According to CHGNet 0.3.0 (machine-learned potential), wurtzite CdTe (P63mc) (-1% uniaxial strain along [0001]) has a strain-induced change in total energy of 0.206 meV atom⁻¹ and an axial stress under uniaxial loading (tensile positive) of -0.175 GPa.
According to MEAM (force field), Cr2Co (Fd-3m, cubic) (-1.5% biaxial strain in the (111) plane, other dimensions held) has a strain-induced change in total energy of 13.82 meV atom⁻¹ and a mean biaxial stress (tension positive) of -11.74 GPa.